Simulation summary

Crystal & System & Theory & Remark & E$_{B}$(N 1s) + Φ(adsorbate-free surface) − E$_{B}$(N 1s of N bonded to 3 H in gas-phase NH$_{3}$) [eV] \\
\hline
Mo(110)-(2×1) with 0.5 ML of O in threefold hollow sites & N atom (in NH2; bonded to 2 H, and to 2 Mo of the surface) of the adsorbed product of the step NH3 → NH2* + H* (NH3 dissociates at a bond to H), adsorption density 0.89 nm⁻² & PBEsol ΔSCF on r²SCAN+rVV10 geometries & not checked against measurements; the product may have lower forms & -2.23 \\